Calculated properties

| Crystal | Space group | System | Method | Displacement of Bi from the lattice site [Å] |
|---|---|---|---|---|
| zinc-blende GeSi | No. 216 | substitutional Bi on the Si site, ordered model, charge +1 | r²SCAN | 0.01 |